1. a-InGaZnO4 model prepared by cooling at 3 K/ps, O atom (bonded to 1 In, 2 Ga and 1 Zn; 2.59 Å from the defect) at an O vacancy holding one H (charge -1; as H on metal; the missing O was bonded to 2 Ga and 2 Zn; nearest metals Ga at 1.6 Å, Zn at 1.7 Å, Zn at 2.0 Å, Ga at 2.5 Å and Zn at 3.4 Å): HSE06 on r2SCAN geometries (remark: such values missed their lab check; a learned potential made the glass; it may ionize in a larger cell; metals trap two of the electrons, and in HSE06 such forms are almost never as stable as charge +1) quadrupole coupling C_Q of ¹⁷O -4.20 MHz
2. amorphous indium gallium oxide with an atomic In:Ga ratio of 1:1, O atom (bonded to 2 In and 1 Ga; 3.31 Å from the defect) at an O vacancy (charge 0; the missing O was bonded to 1 In and 2 Ga; nearest metals Ga at 1.4 Å, In at 1.9 Å, Ga at 2.2 Å, In at 3.6 Å and Ga at 3.7 Å): HSE06 on r2SCAN geometries (remark: such values missed their lab check; a learned potential made the glass) quadrupole coupling C_Q of ¹⁷O 5.42 MHz
3. amorphous In-Ga-Zn oxide (In:Ga:Zn = 2:3:1), O atom (bonded to 2 In and 1 Ga at 1.88 to 2.18 Å), defect-free, quenched sample 3: LAK on r2SCAN geometries (remark: such values missed their lab check; a learned potential made the glass) quadrupole coupling C_Q of ¹⁷O 3.35 MHz
4. amorphous InGaZnO_x (In/Ga/Zn molar ratio 2/1/3), O atom (bonded to 1 In, 2 Ga and 1 Zn; 3.03 Å from the defect) at an O vacancy holding one H (charge +1; as H on metal; the missing O was bonded to 3 In; nearest metals In at 2.1 Å, In at 2.2 Å, In at 2.6 Å, Ga at 2.7 Å and Ga at 3.2 Å): DFT (r2SCAN) (remark: such values missed their lab check; a learned potential made the glass) quadrupole coupling C_Q of ¹⁷O -2.05 MHz, field-gradient asymmetry η 0.46
5. amorphous gallium zinc oxide with an atomic Ga:Zn ratio of 5:1, O atom (bonded to 3 Ga; 3.15 Å from the defect) at interstitial H (charge +1; as a hydroxyl; nearest metals Ga at 2.3 Å, Ga at 2.4 Å, Ga at 2.7 Å, Ga at 2.9 Å and Ga at 3.0 Å): DFT (r2SCAN) (remark: such values missed their lab check; a learned potential made the glass) quadrupole coupling C_Q of ¹⁷O 5.09 MHz, field-gradient asymmetry η 0.59
6. amorphous gallium zinc oxide with an atomic Ga:Zn ratio of 2:1, O atom (bonded to 2 Ga and 1 Zn; 2.50 Å from the defect) at interstitial H (charge -1; as H on metal; nearest metals Zn at 1.6 Å, Ga at 1.8 Å, Ga at 2.9 Å, Zn at 3.1 Å and Zn at 3.2 Å): HSE06 on r2SCAN geometries (remark: such values missed their lab check; a learned potential made the glass; usually not the lowest form at this charge) quadrupole coupling C_Q of ¹⁷O 5.93 MHz
7. In2O3 in the amorphous phase, O atom (bonded to 4 In; 2.60 Å from the defect) at an O vacancy holding one H (charge +1; as H on metal; the missing O was bonded to 4 In; nearest metals In at 2.0 Å, In at 2.1 Å, In at 2.2 Å, In at 2.9 Å and In at 3.5 Å): DFT (r2SCAN) (remark: such values missed their lab check; a learned potential made the glass; the sign means little, as η is near 1) quadrupole coupling C_Q of ¹⁷O -2.22 MHz, field-gradient asymmetry η 0.96
8. amorphous indium zinc oxide with an atomic In:Zn ratio of 2:1, O atom (of a hydroxyl; neighbours In at 2.25 Å (which has 6 O), In at 2.26 Å (5 O), In at 2.39 Å (6 O); H at 0.988 Å; 0.99 Å from the defect) at interstitial H (charge -1; as a hydroxyl; nearest metals In at 2.6 Å, In at 2.8 Å, In at 2.8 Å, In at 2.8 Å and In at 3.2 Å): HSE06 on r2SCAN geometries (remark: such values missed their lab check; a learned potential made the glass; it may ionize in a larger cell; metals trap two of the electrons, and in HSE06 such forms are almost never as stable as charge +1; includes a lasting rearrangement of the glass) quadrupole coupling C_Q of ¹⁷O -4.35 MHz, field-gradient asymmetry η 0.38
9. amorphous InGaZnO_x (In/Ga/Zn molar ratio 3/1/1), O atom (bonded to 2 In, 1 Ga and 1 Zn at 1.99 to 2.34 Å), quenched, defect-free, sample ID 5: LAK on r2SCAN geometries (remark: such values missed their lab check; a learned potential made the glass) quadrupole coupling C_Q of ¹⁷O -1.99 MHz
10. amorphous InGaZnO_x (In/Ga/Zn molar ratio 5/1/6), O atom (bonded to 2 In and 1 Ga; to 3 In and 1 Ga without the defect; 2.38 Å from the defect) at interstitial H (charge +1; as a hydroxyl; nearest metals In at 2.5 Å, In at 2.6 Å, In at 2.7 Å, Ga at 2.7 Å and Zn at 3.0 Å): DFT (r2SCAN) (remark: such values missed their lab check; a learned potential made the glass; the sign means little, as η is near 1) quadrupole coupling C_Q of ¹⁷O 4.15 MHz, field-gradient asymmetry η 0.90
11. amorphous indium gallium oxide with an atomic In:Ga ratio of 1:2, O atom (of a hydroxyl; neighbours Ga at 1.92 Å (which has 4 O), In at 2.13 Å (6 O); H at 0.976 Å; 0.98 Å from the defect) at interstitial H (charge +1; as a hydroxyl; nearest metals Ga at 2.5 Å, In at 2.6 Å, Ga at 2.7 Å, Ga at 2.8 Å and In at 3.2 Å): DFT (r2SCAN) (remark: such values missed their lab check; a learned potential made the glass) quadrupole coupling C_Q of ¹⁷O 6.89 MHz, field-gradient asymmetry η 0.76
12. amorphous Ga-Zn oxide (Ga:Zn = 1:5), O atom (bonded to 4 Zn; 2.50 Å from the defect) at an O vacancy (charge +2; the missing O was bonded to 4 Zn; nearest metals Zn at 1.6 Å, Zn at 1.9 Å, Zn at 2.2 Å, Zn at 2.5 Å and Zn at 3.1 Å): LAK on r2SCAN geometries (remark: such values missed their lab check; a learned potential made the glass; includes a lasting rearrangement of the glass) quadrupole coupling C_Q of ¹⁷O 2.06 MHz
13. amorphous In-Zn oxide (In:Zn = 1:1), O atom (bonded to 2 In and 1 Zn; to 3 In and 1 Zn without the defect; 1.62 Å from the defect) at an O vacancy holding two H (charge +2; as one H on metal and a hydroxyl; the missing O was bonded to 2 In and 2 Zn; nearest metals Zn at 1.9 Å, In at 2.1 Å, Zn at 2.6 Å, In at 3.0 Å and In at 3.6 Å): HSE06 on r2SCAN geometries (remark: such values missed their lab check; a learned potential made the glass) quadrupole coupling C_Q of ¹⁷O 3.19 MHz
14. amorphous indium zinc oxide with an atomic In:Zn ratio of 5:1, O atom (bonded to 4 In at 2.08 to 2.27 Å), quenched, defect-free, sample ID 3: r2SCAN with semicore states (remark: such values missed their lab check; a learned potential made the glass) quadrupole coupling C_Q of ¹⁷O -2.51 MHz
15. amorphous In-Ga-Zn oxide (In:Ga:Zn = 1:2:1), O atom (bonded to 1 In, 2 Ga and 1 Zn; to 2 Ga and 1 Zn without the defect; 2.78 Å from the defect) at an O vacancy holding one H (charge +1; as H on metal; the missing O was bonded to 1 In and 2 Ga; nearest metals Ga at 1.9 Å, In at 2.1 Å, Ga at 2.4 Å, Zn at 2.8 Å and In at 3.6 Å): LAK on r2SCAN geometries (remark: such values missed their lab check; a learned potential made the glass) quadrupole coupling C_Q of ¹⁷O 2.10 MHz
16. amorphous In-Ga oxide (In:Ga = 1:5), O atom (bonded to 3 Ga; 2.83 Å from the defect) at an O vacancy holding two H (charge +2; as one H on metal and a hydroxyl; the missing O was bonded to 3 Ga; nearest metals Ga at 1.9 Å, Ga at 1.9 Å, Ga at 3.1 Å, Ga at 3.8 Å and Ga at 3.9 Å): LAK on r2SCAN geometries (remark: such values missed their lab check; a learned potential made the glass) quadrupole coupling C_Q of ¹⁷O 3.57 MHz
17. amorphous gallium zinc oxide with an atomic Ga:Zn ratio of 1:2, O atom (bonded to 1 Ga and 2 Zn; 2.72 Å from the defect) at an O vacancy (charge 0; the missing O was bonded to 3 Ga and 1 Zn; nearest metals Ga at 1.6 Å, Ga at 1.7 Å, Ga at 2.1 Å, Zn at 2.4 Å and Ga at 3.1 Å): DFT (r2SCAN) (remark: such values missed their lab check; a learned potential made the glass) quadrupole coupling C_Q of ¹⁷O 4.17 MHz, field-gradient asymmetry η 0.44
18. amorphous In-Ga-Zn oxide (In:Ga:Zn = 4:1:1), O atom (bonded to 3 In and 1 Ga at 1.93 to 2.28 Å), defect-free, quenched sample 6: LAK on r2SCAN geometries (remark: such values missed their lab check; a learned potential made the glass; the sign means little, as η is near 1) quadrupole coupling C_Q of ¹⁷O -2.16 MHz
19. amorphous InGaZnO_x (In/Ga/Zn molar ratio 1/1/4), O atom (bonded to 4 Zn; 3.00 Å from the defect) at an O vacancy with one H 3.4 Å away (charge -1; as H on metal; the missing O was bonded to 1 Ga and 2 Zn; the metals nearest to the vacant site are Zn at 1.6 Å, Zn at 1.7 Å, Zn at 2.1 Å, Zn at 2.2 Å and Zn at 3.3 Å): HSE06 on r2SCAN geometries (remark: such values missed their lab check; a learned potential made the glass; it may ionize in a larger cell; metals trap two of the electrons, and in HSE06 such forms are almost never as stable as charge +1; includes a lasting rearrangement of the glass) quadrupole coupling C_Q of ¹⁷O -1.91 MHz
20. amorphous InGaZnO_x (In/Ga/Zn molar ratio 3/2/1), O atom (bonded to 1 In, 1 Ga and 1 Zn; 3.56 Å from the defect) at an O vacancy (charge 0; the missing O was bonded to 3 In; nearest metals In at 1.9 Å, In at 1.9 Å, In at 2.5 Å, In at 3.0 Å and Ga at 3.4 Å): DFT (r2SCAN) (remark: such values missed their lab check; a learned potential made the glass) quadrupole coupling C_Q of ¹⁷O 6.21 MHz, field-gradient asymmetry η 0.26
21. amorphous InGaZnO_x (In/Ga/Zn molar ratio 1/4/1), O atom (bonded to 2 Ga at 1.82 to 1.85 Å), quenched, defect-free, sample ID 6: LAK on r2SCAN geometries (remark: such values missed their lab check; a learned potential made the glass; the sign means little, as η is near 1) quadrupole coupling C_Q of ¹⁷O -4.43 MHz
22. amorphous In-Zn oxide (In:Zn = 1:3), O atom (bonded to 3 Zn at 1.85 to 1.89 Å), defect-free, quenched sample 6: r2SCAN with semicore states (remark: such values missed their lab check; a learned potential made the glass) quadrupole coupling C_Q of ¹⁷O 4.62 MHz
23. amorphous indium gallium oxide with an atomic In:Ga ratio of 2:1, O atom (bonded to 1 In and 2 Ga; 3.09 Å from the defect) at interstitial H (charge -1; as H on metal; nearest metals Ga at 1.6 Å, In at 2.5 Å, In at 2.8 Å, In at 3.0 Å and Ga at 3.2 Å): DFT (r2SCAN) (remark: such values missed their lab check; a learned potential made the glass; usually not the lowest form at this charge) quadrupole coupling C_Q of ¹⁷O 4.51 MHz, field-gradient asymmetry η 0.56
24. amorphous InGaZnO_x (In/Ga/Zn molar ratio 1/1/2), O atom (bonded to 1 In and 2 Ga; 2.95 Å from the defect) at two interstitial H from a split H2 (charge 0; as one H on metal and a hydroxyl; the metals nearest to either H are Zn at 1.6 Å, Zn at 2.5 Å, In at 2.6 Å, In at 2.6 Å and In at 2.8 Å): LAK on r2SCAN geometries (remark: such values missed their lab check; a learned potential made the glass) quadrupole coupling C_Q of ¹⁷O 4.19 MHz
25. amorphous Ga-Zn oxide (Ga:Zn = 1:1), O atom (bonded to 4 Zn; 2.67 Å from the defect) at interstitial H (charge -1; as H on metal; nearest metals Ga at 1.5 Å, Zn at 2.1 Å, Ga at 2.7 Å, Zn at 2.9 Å and Ga at 3.1 Å): HSE06 on r2SCAN geometries (remark: such values missed their lab check; a learned potential made the glass; usually not the lowest form at this charge) quadrupole coupling C_Q of ¹⁷O 3.27 MHz
26. amorphous InGaZnO_x (In/Ga/Zn molar ratio 1/3/2), O atom (bonded to 1 In and 3 Zn; to 1 In and 2 Zn without the defect; 2.70 Å from the defect) at interstitial H (charge -1; as a hydroxyl; nearest metals Ga at 2.3 Å, Zn at 2.4 Å, Zn at 2.7 Å, In at 2.8 Å and Ga at 2.8 Å): HSE06 on r2SCAN geometries (remark: such values missed their lab check; a learned potential made the glass; metals trap two of the electrons, and in HSE06 such forms are almost never as stable as charge +1; includes a lasting rearrangement of the glass) quadrupole coupling C_Q of ¹⁷O -1.91 MHz
27. amorphous In-Ga-Zn oxide (In:Ga:Zn = 5:1:3), O atom (bonded to 2 In and 2 Zn; 3.26 Å from the defect) at an O vacancy holding one H (charge -1; as H on metal; the missing O was bonded to 4 In; nearest metals In at 1.8 Å, In at 1.9 Å, In at 2.1 Å, In at 2.8 Å and Ga at 3.7 Å): DFT (r2SCAN) (remark: such values missed their lab check; a learned potential made the glass; it may ionize in a larger cell; metals trap two of the electrons, and in HSE06 such forms are almost never as stable as charge +1) quadrupole coupling C_Q of ¹⁷O 2.60 MHz, field-gradient asymmetry η 0.83
28. amorphous Ga2O3, O atom (neighbours Ga at 1.87 Å (which has 4 O), Ga at 1.88 Å (4 O), Ga at 1.92 Å (4 O); 2.56 Å from the defect) at an O vacancy holding one H (charge +1; as H on metal; the missing O was bonded to 3 Ga; nearest metals Ga at 1.9 Å, Ga at 2.2 Å, Ga at 2.6 Å, Ga at 2.7 Å and Ga at 2.9 Å): DFT (r2SCAN) (remark: such values missed their lab check; a learned potential made the glass) quadrupole coupling C_Q of ¹⁷O 6.20 MHz, field-gradient asymmetry η 0.14
29. amorphous In-Ga-Zn oxide (In:Ga:Zn = 3:1:2), O atom (bonded to 3 In and 1 Ga; 2.99 Å from the defect) at an O vacancy with one H 2.0 Å away (charge -1; as H on metal; the missing O was bonded to 3 In; the metals nearest to the vacant site are In at 1.7 Å, In at 1.7 Å, In at 2.2 Å, Ga at 3.6 Å and Ga at 3.6 Å): DFT (r2SCAN) (remark: such values missed their lab check; a learned potential made the glass; metals trap two of the electrons, and in HSE06 such forms are almost never as stable as charge +1; the sign means little, as η is near 1) quadrupole coupling C_Q of ¹⁷O 1.54 MHz, field-gradient asymmetry η 0.99
30. amorphous In-Zn oxide (In:Zn = 1:2), O atom (bonded to 3 In and 1 Zn; 3.09 Å from the defect) at an O vacancy (charge 0; the missing O was bonded to 1 In and 3 Zn; nearest metals Zn at 1.7 Å, Zn at 1.8 Å, In at 2.2 Å, Zn at 2.7 Å and In at 3.0 Å): LAK on r2SCAN geometries (remark: such values missed their lab check; a learned potential made the glass; it may ionize in a larger cell; includes a lasting rearrangement of the glass) quadrupole coupling C_Q of ¹⁷O -2.64 MHz
31. amorphous indium zinc oxide with an atomic In:Zn ratio of 1:5, O atom (bonded to 1 In and 3 Zn at 1.93 to 2.23 Å), quenched, defect-free, sample ID 6: r2SCAN with semicore states (remark: such values missed their lab check; a learned potential made the glass) quadrupole coupling C_Q of ¹⁷O -1.82 MHz